DFT results

## LuAg16Al8B7S32 in I-4
B3LYP results
energy of formation: -0.72 eV/atom

## trigonal GST-147, interstitial Li (Li(i))
the study of a defect (r2SCAN+rVV10, against HSE06's band edges) results
defect's formation energy in mid-gap, under the growth that favours it: 0.68 eV
interstitial's formation energy in mid-gap, from its element: -1.01 eV

## Sb2SiO5 in Cmc21
the study of doping limits (r2SCAN, against HSE06's band edges) results
n-type doping limit below the conduction-band bottom: 1.54 eV

## Mg2WMoO6 in P1
r2SCAN+U results
shear modulus: 85 GPa
Young's modulus: 221 GPa

## Mn16O31Cl in Fmm2
r2SCAN+U results
density: 5.11 g/cm³
energy above competing phases: 62 meV/atom
states at Fermi level: 0.07 per eV per atom

## Ba2SiSe4 in P21/m
HSE06 hybrid DFT results
theoretical band gap: 3.27 eV

## Zn2V3O8 in P63mc
r2SCAN+U results
volume: 10.5 Å³/atom

## Cu2InGaTe4(101) in I-4
r2SCAN+rVV10 results
surface energy: 0.54 J/m2

## In7Ga25O48 in Cm, no spin
B3LYP results
theoretical band gap: 3.51 eV

## Ca7Al3N2 in Cmmm
r2SCAN meta-GGA results
volume: 23.8 Å³/atom

## ZrSiTe (zirconium silicon telluride) in P4/nmm
r2SCAN+rVV10 results
net moment: 0.00 μB/atom

## RbInTe2 in I4/mcm, temperature: 300, doping: 20
r2SCAN's bands with HSE06's correction to the gap (with spin-orbit coupling) results
theoretical band gap with spin-orbit coupling, negative for an overlap: 1.66 eV

## La2O2Te (lanthanum oxytelluride) in I4/mmm
HSE06 hybrid DFT results
theoretical least direct gap: 3.06 eV

## BaZn12 in I4/mmm
r2SCAN meta-GGA results
density: 7.07 g/cm³
energy above competing phases: 109 meV/atom
cohesive energy: 1.62 eV/atom
states at Fermi level: 0.27 per eV per atom

## Ca9Ge5 in P63/m
r2SCAN meta-GGA results
energy of formation: -0.68 eV/atom

## Ni8GaSn8O3(BO3)15 in R3
r2SCAN+U results
energy of formation: -2.17 eV/atom